First-principles data

compound & case & method & remark & result \\
\hline
single gas-phase pair of neutral Nb and W atoms & lowest electronic state found, head-on collision, vs. center-of-mass energy & scalar-relativistic PBE0 & not checked against measurements & distance of closest approach r$_{0}$ at E = 300 eV 0.935 Å; distance of closest approach r$_{0}$ at E = 1000 eV 0.706 Å; distance of closest approach r$_{0}$ at E = 3000 eV 0.520 Å \\
homonuclear pair of neutral hydrogen atoms in isolation & lowest electronic state found, head-on collision, vs. center-of-mass energy & scalar-relativistic Hartree-Fock & not checked against measurements & distance of closest approach r$_{0}$ at E = 1 eV 0.4125 Å; distance of closest approach r$_{0}$ at E = 3 eV 0.374 Å; distance of closest approach r$_{0}$ at E = 10 eV 0.2934 Å; distance of closest approach r$_{0}$ at E = 30 eV 0.1952 Å; distance of closest approach r$_{0}$ at E = 100 eV 0.0971 Å \\
single gas-phase pair of neutral Ta and Au atoms & lowest electronic state found, head-on collision, vs. center-of-mass energy & scalar-relativistic r2SCAN & not checked against measurements & distance of closest approach r$_{0}$ at E = 1000 eV 0.770 Å; distance of closest approach r$_{0}$ at E = 3000 eV 0.584 Å \\
single gas-phase pair of neutral B and Cl atoms & lowest electronic state found, head-on collision, vs. center-of-mass energy & scalar-relativistic MP2 & not checked against measurements & distance of closest approach r$_{0}$ at E = 1000 eV 0.2894 Å; distance of closest approach r$_{0}$ at E = 3000 eV 0.1617 Å \\